Computed values

When Si on Hf's site near the interface of monoclinic HfO2(001) on amorphous SiO2 (interface 1 + 5.8 Å into m-HfO₂, 7 oxygen neighbours) is calculated with HSE06 hybrid DFT (remark: one site in one model; includes a wider rearrangement of the stack; involves a charge at which the stack's own anions bond to each other; this method missed its lab check), the defect level (+2/0) measured from the valence band edge of monoclinic HfO₂ is 1.14 eV, the energy of the monoclinic HfO₂ CBM above the (+2/0) defect transition level is 4.55 eV, the +2/0 CTL referenced to the VBM of amorphous SiO₂ is 1.70 eV and the (+2/0) charge transition level below the CBM of amorphous SiO₂ is 5.77 eV.